rock salt AlN with In on 4.17% of the cation sites and Lu on 4.17% of the cation sites, stress-free, one quasi-random Al44In2Lu2N48 cell by DFT (LDA) (remark: the same calculation in r2SCAN+rVV10 missed its lab check) → energy relative to the wurtzite phase 250.4 meV per formula unit